Simulation summary

1. tetragonal double perovskite barium holmium tantalate: r2SCAN shifted to the HSE06 gap (remark: 4f levels left out) direct absorption edge (α = 1 μm⁻¹) 5.25 eV, calculated absorption edge offset above Eg 0.19 eV, direct absorption edge (α = 10 μm⁻¹) 5.54 eV, 589 nm absorption coefficient due to k-conserving transitions 0.00 per μm, theoretical maximum power conversion efficiency of a 0.5 μm thick solar cell from direct absorption 0.0 %
2. monoclinic KFeAlF₆ in C2/c, no. 15: r2SCAN+U shifted to the HSE06 gap direct absorption edge (α = 1 μm⁻¹) 7.84 eV, calculated absorption edge offset above Eg 3.53 eV, direct absorption edge (α = 10 μm⁻¹) 8.26 eV, 589 nm absorption coefficient due to k-conserving transitions 0.00 per μm, theoretical maximum power conversion efficiency of a 0.5 μm thick solar cell from direct absorption 0.0 %
3. Na2LiTaS4 in P-42m: r2SCAN+rVV10 shifted to the HSE06 gap direct absorption edge (α = 1 μm⁻¹) 4.32 eV, calculated absorption edge offset above Eg 0.16 eV, direct absorption edge (α = 10 μm⁻¹) 4.34 eV, 589 nm absorption coefficient due to k-conserving transitions 0.00 per μm, theoretical maximum power conversion efficiency of a 0.5 μm thick solar cell from direct absorption 0.0 %
4. monoclinic K₂Na₂ThO₄ in C2/m, no. 12: r2SCAN shifted to the HSE06 gap direct absorption edge (α = 1 μm⁻¹) 3.43 eV, calculated absorption edge offset above Eg 0.08 eV, direct absorption edge (α = 10 μm⁻¹) 4.76 eV, 589 nm absorption coefficient due to k-conserving transitions 0.00 per μm, theoretical maximum power conversion efficiency of a 0.5 μm thick solar cell from direct absorption 1.4 %
5. GdYCu2O4 in P-3m1: r2SCAN shifted to the HSE06 gap direct absorption edge (α = 1 μm⁻¹) 4.04 eV, calculated absorption edge offset above Eg 0.10 eV, direct absorption edge (α = 10 μm⁻¹) 4.08 eV, 589 nm absorption coefficient due to k-conserving transitions 0.00 per μm, theoretical maximum power conversion efficiency of a 0.5 μm thick solar cell from direct absorption 0.0 %
6. Ba2SeS in Pmmn: r2SCAN+rVV10 shifted to the HSE06 gap direct absorption edge (α = 1 μm⁻¹) 3.06 eV, calculated absorption edge offset above Eg 0.17 eV, direct absorption edge (α = 10 μm⁻¹) 3.36 eV, 589 nm absorption coefficient due to k-conserving transitions 0.00 per μm, theoretical maximum power conversion efficiency of a 0.5 μm thick solar cell from direct absorption 3.7 %
7. triclinic NaHg₂InBr₄ in P1, no. 1: r2SCAN+rVV10 shifted to the HSE06 gap direct absorption edge (α = 1 μm⁻¹) 3.30 eV, calculated absorption edge offset above Eg 0.46 eV, direct absorption edge (α = 10 μm⁻¹) 3.81 eV, 589 nm absorption coefficient due to k-conserving transitions 0.00 per μm, theoretical maximum power conversion efficiency of a 0.5 μm thick solar cell from direct absorption 2.8 %
8. trigonal Cs₃Sb₂Br₃Cl₆ in P3̄m1, no. 164: r2SCAN+rVV10 shifted to the HSE06 gap direct absorption edge (α = 1 μm⁻¹) 2.86 eV, calculated absorption edge offset above Eg 0.20 eV, direct absorption edge (α = 10 μm⁻¹) 3.00 eV, 589 nm absorption coefficient due to k-conserving transitions 0.00 per μm, theoretical maximum power conversion efficiency of a 0.5 μm thick solar cell from direct absorption 5.8 %
9. orthorhombic ScCmO₃ in Pnma, no. 62: r2SCAN shifted to the HSE06 gap direct absorption edge (α = 1 μm⁻¹) 5.84 eV, calculated absorption edge offset above Eg 0.12 eV, direct absorption edge (α = 10 μm⁻¹) 6.02 eV, 589 nm absorption coefficient due to k-conserving transitions 0.00 per μm, theoretical maximum power conversion efficiency of a 0.5 μm thick solar cell from direct absorption 0.0 %
10. trigonal LiCdScF₆ in P3̄1c, no. 163: r2SCAN shifted to the HSE06 gap direct absorption edge (α = 1 μm⁻¹) 8.15 eV, calculated absorption edge offset above Eg 0.45 eV, direct absorption edge (α = 10 μm⁻¹) 8.46 eV, 589 nm absorption coefficient due to k-conserving transitions 0.00 per μm, theoretical maximum power conversion efficiency of a 0.5 μm thick solar cell from direct absorption 0.0 %
11. monoclinic SiCH₂Cl₃ in P2₁/c, no. 14: r2SCAN+rVV10 shifted to the HSE06 gap direct absorption edge (α = 1 μm⁻¹) 7.19 eV, calculated absorption edge offset above Eg 0.30 eV, direct absorption edge (α = 10 μm⁻¹) 7.44 eV, 589 nm absorption coefficient due to k-conserving transitions 0.00 per μm, theoretical maximum power conversion efficiency of a 0.5 μm thick solar cell from direct absorption 0.0 %
12. orthorhombic TaClF₈ in Pcca, no. 54: r2SCAN+rVV10 shifted to the HSE06 gap direct absorption edge (α = 1 μm⁻¹) 5.72 eV, calculated absorption edge offset above Eg 0.11 eV, direct absorption edge (α = 10 μm⁻¹) 6.82 eV, 589 nm absorption coefficient due to k-conserving transitions 0.00 per μm, theoretical maximum power conversion efficiency of a 0.5 μm thick solar cell from direct absorption 0.0 %
13. PaI4 in C2/c: r2SCAN+rVV10 shifted to the HSE06 gap direct absorption edge (α = 1 μm⁻¹) 2.87 eV, calculated absorption edge offset above Eg 0.01 eV, direct absorption edge (α = 10 μm⁻¹) 4.42 eV, 589 nm absorption coefficient due to k-conserving transitions 0.00 per μm, theoretical maximum power conversion efficiency of a 0.5 μm thick solar cell from direct absorption 1.9 %
14. monoclinic CH₁₀Cl₃MnNO₂ in P2₁/c, no. 14: r2SCAN+U+rVV10 shifted to the HSE06 gap direct absorption edge (α = 1 μm⁻¹) 5.95 eV, calculated absorption edge offset above Eg 0.31 eV, direct absorption edge (α = 10 μm⁻¹) 6.03 eV, 589 nm absorption coefficient due to k-conserving transitions 0.00 per μm, theoretical maximum power conversion efficiency of a 0.5 μm thick solar cell from direct absorption 0.0 %
15. C22H22N2O6 in P-1: r2SCAN+rVV10 shifted to the HSE06 gap direct absorption edge (α = 1 μm⁻¹) 4.95 eV, calculated absorption edge offset above Eg 0.16 eV, direct absorption edge (α = 10 μm⁻¹) 5.18 eV, 589 nm absorption coefficient due to k-conserving transitions 0.00 per μm, theoretical maximum power conversion efficiency of a 0.5 μm thick solar cell from direct absorption 0.0 %
16. orthorhombic TlSc₂IO₈ in Cmmm, no. 65: r2SCAN shifted to the HSE06 gap direct absorption edge (α = 1 μm⁻¹) 3.97 eV, calculated absorption edge offset above Eg 1.00 eV, direct absorption edge (α = 10 μm⁻¹) 4.51 eV, 589 nm absorption coefficient due to k-conserving transitions 0.00 per μm, theoretical maximum power conversion efficiency of a 0.5 μm thick solar cell from direct absorption 0.1 %
17. rhombohedral Na₃Ag₃ZnCl₈ in R3̄m, no. 166: r2SCAN shifted to the HSE06 gap direct absorption edge (α = 1 μm⁻¹) 5.15 eV, calculated absorption edge offset above Eg 0.91 eV, direct absorption edge (α = 10 μm⁻¹) 6.09 eV, 589 nm absorption coefficient due to k-conserving transitions 0.00 per μm, theoretical maximum power conversion efficiency of a 0.5 μm thick solar cell from direct absorption 0.0 %
18. monoclinic TlCu₂ICl₂ in P2₁/m, no. 11: r2SCAN+rVV10 shifted to the HSE06 gap direct absorption edge (α = 1 μm⁻¹) 3.66 eV, calculated absorption edge offset above Eg 0.35 eV, direct absorption edge (α = 10 μm⁻¹) 3.93 eV, 589 nm absorption coefficient due to k-conserving transitions 0.00 per μm, theoretical maximum power conversion efficiency of a 0.5 μm thick solar cell from direct absorption 1.0 %
19. orthorhombic Al₂GeO₅ in Cmcm, no. 63: r2SCAN shifted to the HSE06 gap direct absorption edge (α = 1 μm⁻¹) 6.34 eV, calculated absorption edge offset above Eg 0.32 eV, direct absorption edge (α = 10 μm⁻¹) 6.93 eV, 589 nm absorption coefficient due to k-conserving transitions 0.00 per μm, theoretical maximum power conversion efficiency of a 0.5 μm thick solar cell from direct absorption 0.0 %
20. rhombohedral BiAlO₃ in R3̄, no. 148: r2SCAN+rVV10 shifted to the HSE06 gap direct absorption edge (α = 1 μm⁻¹) 4.50 eV, calculated absorption edge offset above Eg 0.43 eV, direct absorption edge (α = 10 μm⁻¹) 4.75 eV, 589 nm absorption coefficient due to k-conserving transitions 0.00 per μm, theoretical maximum power conversion efficiency of a 0.5 μm thick solar cell from direct absorption 0.0 %
21. monoclinic La₂MgZrO₆ in P2₁/c, no. 14: r2SCAN shifted to the HSE06 gap direct absorption edge (α = 1 μm⁻¹) 6.01 eV, calculated absorption edge offset above Eg 0.07 eV, direct absorption edge (α = 10 μm⁻¹) 6.23 eV, 589 nm absorption coefficient due to k-conserving transitions 0.00 per μm, theoretical maximum power conversion efficiency of a 0.5 μm thick solar cell from direct absorption 0.0 %
22. tetragonal CaSF in I4/mmm, no. 139: r2SCAN shifted to the HSE06 gap direct absorption edge (α = 1 μm⁻¹) 3.95 eV, calculated absorption edge offset above Eg 0.80 eV, direct absorption edge (α = 10 μm⁻¹) 6.10 eV, 589 nm absorption coefficient due to k-conserving transitions 0.00 per μm, theoretical maximum power conversion efficiency of a 0.5 μm thick solar cell from direct absorption 1.0 %
23. Li3(TeO3)(OH) in P21/m: r2SCAN+rVV10 shifted to the HSE06 gap direct absorption edge (α = 1 μm⁻¹) 5.21 eV, calculated absorption edge offset above Eg 0.20 eV, direct absorption edge (α = 10 μm⁻¹) 5.38 eV, 589 nm absorption coefficient due to k-conserving transitions 0.00 per μm, theoretical maximum power conversion efficiency of a 0.5 μm thick solar cell from direct absorption 0.0 %
24. monoclinic Cs₆H₅Br in C2/m, no. 12: r2SCAN+rVV10 shifted to the HSE06 gap direct absorption edge (α = 1 μm⁻¹) 3.84 eV, calculated absorption edge offset above Eg 0.02 eV, direct absorption edge (α = 10 μm⁻¹) 4.07 eV, 589 nm absorption coefficient due to k-conserving transitions 0.00 per μm, theoretical maximum power conversion efficiency of a 0.5 μm thick solar cell from direct absorption 0.2 %
25. tetragonal La₂MoO₆ in I4₁/acd, no. 142: r2SCAN shifted to the HSE06 gap direct absorption edge (α = 1 μm⁻¹) 4.21 eV, calculated absorption edge offset above Eg 0.20 eV, direct absorption edge (α = 10 μm⁻¹) 4.93 eV, 589 nm absorption coefficient due to k-conserving transitions 0.00 per μm, theoretical maximum power conversion efficiency of a 0.5 μm thick solar cell from direct absorption 0.0 %
26. monoclinic Mg₅FeCl₁₂ in C2/m, no. 12: r2SCAN+U+rVV10 shifted to the HSE06 gap direct absorption edge (α = 1 μm⁻¹) 5.28 eV, calculated absorption edge offset above Eg 1.52 eV, direct absorption edge (α = 10 μm⁻¹) 7.28 eV, 589 nm absorption coefficient due to k-conserving transitions 0.00 per μm, theoretical maximum power conversion efficiency of a 0.5 μm thick solar cell from direct absorption 0.0 %
27. trigonal KTlReF₆ in P3̄1c, no. 163: r2SCAN shifted to the HSE06 gap direct absorption edge (α = 1 μm⁻¹) 4.34 eV, calculated absorption edge offset above Eg 0.71 eV, direct absorption edge (α = 10 μm⁻¹) 6.49 eV, 589 nm absorption coefficient due to k-conserving transitions 0.00 per μm, theoretical maximum power conversion efficiency of a 0.5 μm thick solar cell from direct absorption 0.0 %
28. orthorhombic CaZr₂TeO₈ in Cmmm, no. 65: r2SCAN shifted to the HSE06 gap direct absorption edge (α = 1 μm⁻¹) 4.79 eV, calculated absorption edge offset above Eg 0.85 eV, direct absorption edge (α = 10 μm⁻¹) 5.61 eV, 589 nm absorption coefficient due to k-conserving transitions 0.00 per μm, theoretical maximum power conversion efficiency of a 0.5 μm thick solar cell from direct absorption 0.0 %
29. rhombohedral RbAg₂BiCl₆ in R3, no. 146: r2SCAN+rVV10 shifted to the HSE06 gap direct absorption edge (α = 1 μm⁻¹) 4.09 eV, calculated absorption edge offset above Eg 0.22 eV, direct absorption edge (α = 10 μm⁻¹) 4.44 eV, 589 nm absorption coefficient due to k-conserving transitions 0.00 per μm, theoretical maximum power conversion efficiency of a 0.5 μm thick solar cell from direct absorption 0.0 %
30. tetragonal Y₂Si₃O₃N₄ in P4̄2₁m, no. 113: r2SCAN shifted to the HSE06 gap direct absorption edge (α = 1 μm⁻¹) 4.83 eV, calculated absorption edge offset above Eg 0.74 eV, direct absorption edge (α = 10 μm⁻¹) 5.37 eV, 589 nm absorption coefficient due to k-conserving transitions 0.00 per μm, theoretical maximum power conversion efficiency of a 0.5 μm thick solar cell from direct absorption 0.0 %
31. monoclinic PbEuF₇ in P2₁, no. 4: r2SCAN shifted to the HSE06 gap direct absorption edge (α = 1 μm⁻¹) 5.04 eV, calculated absorption edge offset above Eg 0.02 eV, direct absorption edge (α = 10 μm⁻¹) 7.46 eV, 589 nm absorption coefficient due to k-conserving transitions 0.00 per μm, theoretical maximum power conversion efficiency of a 0.5 μm thick solar cell from direct absorption 0.0 %
32. triclinic FeB₂O₄ in P1̄, no. 2: r2SCAN+U shifted to the HSE06 gap direct absorption edge (α = 1 μm⁻¹) 4.00 eV, calculated absorption edge offset above Eg 0.02 eV, direct absorption edge (α = 10 μm⁻¹) 6.22 eV, 589 nm absorption coefficient due to k-conserving transitions 0.00 per μm, theoretical maximum power conversion efficiency of a 0.5 μm thick solar cell from direct absorption 0.0 %